Computed values

formula  space group  method  remark  formation energy referenced to the Cm phases of Ca₂Si₂As₃Br₃ and Ca₂Si₂P₃Br₃ [meV per atom]
Ca₂Si₂AsP₂Br₃  Cm  TPSS  doubtful: it includes the strain energy of another functional's geometry  1.293